Simulation summary

[revPBE] Mn3 Sn2 V3 in Pm, monoclinic (remark: doubtful): net magnetic moment μ = 0.55 μB/atom